Crystal  Symmetry  System  Theory  Remark  Result  measured
Mg19CdAu12  P312  -  DFT (r2SCAN)  doubtful  D(E) averaged from about 0.4 eV below to about 0.4 eV above E_F 0.314 states/eV per atom  -
LaAgAsF  -  (100) film, about 8 Å thick (on the ordered crystal's own axes), with Cl for the outermost F  DFT (r2SCAN)  -  conduction band minimum below the vacuum level 4.11 eV  -
SrRh6As4  P-6m2  Si substituting for As (9-fold site), 1 in 12  r2SCAN+SOC  -  D(E) averaged from about 0.4 eV below to about 0.4 eV above E_F 0.450 states/eV per atom  -
NbRh  No. 51  -  BEEF-vdW  -  D(E) averaged from about 0.4 eV below to about 0.4 eV above E_F 0.916 states/eV per atom  -
Ti2C  -  (100) thin film, roughly 10 angstroms thick  DFT (r2SCAN)  -  work function 2.61 eV  -
Mg2Zn3S4O  No. 5  -  hybrid DFT (HSE06)  -  θ_D from elastic constants 374.4 K  -
Hf2Zr2C3  P-1  -  MACE-MPA-0 (machine-learned potential)  without LO-TO splitting  highest phonon wavenumber at q = 0 (without LO–TO splitting) 597 cm^-1  -
HfTeSe4  No. 10  two-dimensional structure, 2-layer stack  rVV10  -  ionization potential (IP) 5.82 eV  -
Y3Ir2NiAl3  P31m  neutral Al interstitial, 27-atom cell, from the pure elements  MS-B86bl  doubtful: it includes the strain energy of another functional's geometry  E_f 2.35 eV  -
Li2PdSb  F-43m  neutral Li-on-Sb antisite, 32-atom cell, from the pure elements  DFT-PBEsol  -  E_f 1.64 eV  -
rhombohedral NdOF(11-20) slab  -  5.9 Å thick layer  DFT-PBEsol  -  mean nearest-neighbour distance 2.313 Å; extent of the slab's atomic coordinates along the surface normal 4.012 Å; minimum interatomic distance 2.232 Å  -
SrRhAl4Si2  No. 123  Ag_Rh, x_Ag = 12.5%  r2SCAN+SOC  -  D(E) averaged from about 0.4 eV below to about 0.4 eV above E_F 0.229 states/eV per atom  -
Ba2Au6Ge3(10-10) slab  No. 189  20.5 Å thick layer  DFT (r2SCAN)  -  D(E) averaged from about 0.2 eV below to about 0.2 eV above E_F 0.373 states/eV per atom  -
TaWS2Se2  -  Sb_Se (next to 1 Ta and 2 W) in a sheet, 1 out of 12  DFT-PBEsol  doubtful  work function 5.67 eV  -
Ge11Si  No. 5  Sn_Si, 1 out of 4  DFT (r2SCAN)  -  lattice parameter a 5.670 Å; unit cell dimension b 17.04 Å; length of lattice vector c 5.675 Å; mean distance between the dopant and its 4 nearest neighbours 2.597 Å; relative change in mean atomic volume 1.293 %  -
ZrTeS4  -  two-dimensional structure  DFT-PBEsol  -  ionization potential (IP) 6.02 eV  -
Sc7TaPt2Pd4Zn2  No. 160  distant dopant pair  DFT (r2SCAN)  -  D(E) averaged from about 0.4 eV below to about 0.4 eV above E_F 0.677 states/eV per atom  -
Y4In5Se3  No. 12  -  DFT (r2SCAN)  -  D(E) averaged from about 0.4 eV below to about 0.4 eV above E_F 0.382 states/eV per atom  -
Sc2Mn3Cd4  No. 69  -  HISS  -  calculated energy gap 0.00 eV  -
AlB2-type TiB2  P6/mmm  (10-11) surface, 6.1 Å film  hybrid DFT (HSE06)  -  work function 4.48 eV  TiB2 (P6/mmm): work function = 3.95 eV (Richardson constant 35 A/cm2/K2, thermionic emission)
TiTaMo3(010) slab  No. 42  6.8 Å thick layer  N12  -  calculated energy gap 0.00 eV  -
LaHCl2  P63/mmc  neutral La vacancy, 32-atom cell  MVS  -  total spin magnetic moment of the cell 1 Bohr magnetons  -
Ni3Au2CuSn6(10-10) slab  No. 162  18.3 Å thick layer  r2SCAN+rVV10  -  work function 4.69 eV  -
LiZnCl3  No. 36  two-dimensional structure, 3-layer stack  DFT (LDA)  -  energy of cleavage 0.19 J m-2  -